Compound	Space group	Method	Remark	Result
LiAg2SO4F	P-42m, no. 111	HSE03+SOC	-	hole mass (harmonic mean over directions) 1.288 m_e; highest zone-centre vibration of the computed cell 1091 cm⁻¹
Na2LaBiSe3S	Pm, no. 6	DFT-r2SCAN	-	hole mass (harmonic mean over directions) 0.513 m_e; highest zone-centre vibration of the computed cell 222.1 cm⁻¹; energy of mixing from Na2LaBiS4 and Na2LaBiSe4 in the P2/m structure 9.598 meV/atom
LaAlB2O6	R-3	AM05	-	hole mass (harmonic mean over directions) 2.534 m_e
GaAl2As2P	Cm, no. 8	mTASK	-	hole mass (harmonic mean over directions) 0.305 m_e
CaAg2SiTe4	I-42m	EV93	-	hole mass (harmonic mean over directions) 0.488 m_e
Sr2ScO3H	I4mm, no. 107	DFT (LDA)	doubtful	hole mass (harmonic mean over directions) 2.259 m_e
GaAl3BP5	R3m, no. 160	DFT (LDA)	-	hole mass (harmonic mean over directions) 0.302 m_e
AgCdInSe3	Cm, no. 8	AK13	doubtful	hole mass (harmonic mean over directions) 0.949 m_e
Sc2ZnO4	R3m, no. 160	r²SCAN+D3(BJ)	-	hole mass (harmonic mean over directions) 1.121 m_e
LuInOSe2	P4/nmm, no. 129	MS1	doubtful	hole mass (harmonic mean over directions) 0.939 m_e
BaSrAuSb	F-43m	DFT-r2SCAN	-	hole mass (harmonic mean over directions) 0.212 m_e; shear modulus (Hill average) 19.32 GPa; Young's modulus (Hill average) 49.44 GPa; elastic constant C11 76.90 GPa; elastic constant C12 17.55 GPa
Zn2AsN3	Cmc21	r²SCAN+D3(BJ)	-	hole mass (harmonic mean over directions) 0.931 m_e